Simulation summary

## SrMg4Sc (F-43m, #216), uniaxially strained by +2.4% along [110], zero transverse strain
PET-OMat-S (machine-learned potential) results
E_strain: 2.501 meV/atom
uniaxial normal stress (compression negative): 1.224 GPa

## β-strontium carbodiimide, under +5.4% shear between [11-20] and [0001]
PBEsol results
E_strain: 0.916 meV/atom
σ_shear: 0.349 GPa

## YAl3O6 (R3), +1.5% uniaxial strain along [0001]
SCAN+rVV10 results
E_strain: 1.803 meV/atom
uniaxial normal stress (compression negative): 4.341 GPa

## CaMgO2 (Pmmn), +2.4% biaxial strain in the (001) plane, other dimensions held
r²SCAN results
E_strain: 12.87 meV/atom
mean in-plane stress σ∥ (positive = tensile): 7.047 GPa